We ran linear response in r²SCAN on Ca7Pd2Au2 (Imm2) and found that its λ_ep is 0.19.
When Al2Ge2O7 (P21/c) is calculated with HSE, the theoretical bandgap energy is 5.46 eV.
We ran vdW-DF-cx on BaCu2Sn2 (C2/m) and found that its enthalpy of formation is -0.39 eV per atom.
We ran HSE on Sc3InN2 (P63/mmc) and found that its theoretical bandgap energy is 0.00 eV.
We ran r²SCAN on Al2CS (I-42d) and found that its enthalpy of formation is -0.72 eV per atom.
We ran r²SCAN on SrMgGe (Pnma) and found that its shear modulus of elasticity is 35 GPa and its elastic modulus (E) is 82 GPa.
When the (100) face of SrCoRuO5 (C2/c) is calculated with r²SCAN, the γ_surf is 0.84 J/m2.
When NiRhTeO6 (P42nm) is calculated with Boltzmann equation in r²SCAN+U, the off-diagonal share of the phonon thermal conductivity at 300 K in an r2SCAN+U BTE calculation is 1.09 % and the mean phonon Γ/ω (r2SCAN+U, 300 K) is 0.8 %.
We ran r²SCAN on Ca2NiRh4B4 (Fmmm) and found that its fraction of the positive contribution to thermal expansion canceled by modes with negative Grüneisen parameters at 300 K (r2SCAN) is 0.00 %, its fully quasi-harmonic mean linear thermal expansivity at T = 300 K computed with r2SCAN is 8.8 ×10⁻⁶ K⁻¹ and its thermally induced film stress on silicon per unit temperature difference (from the r2SCAN expansion coefficient) is 1.87 MPa/K.
When the (012) face of GaPSe2S2 (P222) is calculated with r²SCAN+rVV10, the γ_surf is 0.30 J/m2.
We ran r²SCAN on TaMo4 (I4/m) and found that its density is 11.69 g cm⁻³, its energy above the lowest-energy combination of other phases is 6 meV/atom, its crystal binding energy relative to isolated atoms is 6.20 eV per atom and its total density of states (TDOS) at E_F is 0.43 per eV per atom.
We ran Ziman's formula (on r²SCAN's electron-phonon coupling, with PBEsol's spin-orbit correction) on OsSi (Pm-3m) and found that its (1/ρ)(dρ/dT) of the phonon-limited resistivity at 300 K in r2SCAN with any SOC correction is 0.372 % per K.
When PbSc4Se3 (I4/mmm) is calculated with the Boltzmann equation for a metal (r²SCAN, scaled by Ziman's formula, with PBEsol's spin-orbit correction), the phonon-limited resistivity at 77 K from the Ziman formula (r2SCAN, including any spin-orbit correction) is 8.27 uOhm cm.
We ran r²SCAN+rVV10, from the optical spectrum on Ti5Mo3 (C2/m) (wavelength: 633, thickness: 10) and found that its plasma frequency of the conduction electrons is 3.58 eV.
When CaLa2CoO6 (R-3) is calculated with r²SCAN+U, the enthalpy of formation is -2.86 eV per atom.
When CsInI2 (P21/c) is calculated with AMSET without the carriers' screening of phonons (r²SCAN's bands fitted to HSE06's, with spin-orbit coupling), the electron mobility at 600 K (AMSET) is 2 cm²/(V s), the maximum n-type power factor at 600 K (AMSET) is 1.5 μW/(cm K²), the thermoelectric power from AMSET for 10¹⁹ electrons/cm³ at 600 K is -371 uV/K, the peak n-type ZT at 600 K with an assumed lattice thermal conductivity is 0.08, the electron mobility μ_e at 600 K along the second-highest-mobility axis (AMSET) is 3 cm²/(V s) and the Fröhlich scattering rate for electrons in the pristine material at 600 K is 794.4 per ps.